Q: What does r2SCAN give for CaAgCoAs2 in I-4m2 (remark: doubtful: it includes the strain energy of another functional's geometry)?
A: The heat of formation is -0.38 eV atom⁻¹.